DFT results

| Formula | Space group | Case | Functional | Nearest-neighbour Au–Se distance, charge state +1 [Å] | Δr(Au) from the lattice site, q = +1 [Å] | Nearest-neighbour Au–Se distance, charge state 0 [Å] | Δr(Au) from the lattice site, q = 0 [Å] | Nearest-neighbour Au–Se distance, charge state -1 [Å] | Δr(Au) from the lattice site, q = -1 [Å] |
|---|---|---|---|---|---|---|---|---|---|
| MgZn7Se8 | F-43m | Au on Zn's site, an ordered alloy, on the 4b site with 4 Se neighbours at a mean 2.47 Å | DD-RSH-CAM | 2.52 | 0.11 | 2.54 | 0.06 | 2.53 | 0.10 |